First-principles data

## CrTi2S6 [C2/m], at 600 K
r2SCAN+rVV10 results
frequency below which heat is carried in 100 nm grains (50%): 68 cm-1
frequency below which heat is carried in 100 nm grains (90%): 159 cm-1